DFT results

Crystal	Symmetry	Case	Method	Remark	Result
Ge4SSe2Te	#6	+2.4% uniaxial deformation along [100]	rev-vdW-DF2	doubtful: the k-points may have missed a band edge, or a crossing of bands	directionally averaged hole effective mass (harmonic mean) 1.503 m0
InCl3	-	two-dimensional structure	DFT-LDA	-	CBM depth below vacuum 4.5 eV